First-principles data

Within r²SCAN, an O atom (bonded to 1 In, 2 Ga and 1 Zn; 2.99 Å from the defect) at an O vacancy holding one H (charge -1; as H on metal; the missing O was bonded to 3 In; nearest metals In at 1.9 Å, In at 1.9 Å, In at 2.0 Å, Zn at 2.9 Å and Ga at 3.5 Å) in amorphous InGaZnO₄ cooled from the melt at 3 K/ps (remark: not checked against measurements; a learned potential made the glass; metals trap two of the electrons, and in HSE06 such forms are almost never as stable as charge +1; includes a lasting rearrangement of the glass; without the cell's charged background, about 0.2 eV higher per unit of positive charge; with the core hole its sign may differ) is found to have a ΔEB(O 1s, initial state) with respect to the pristine-film O average of 0.09 eV and an O 1s binding energy shift in the initial-state approximation, relative to the same atom without the defect of -0.01 eV.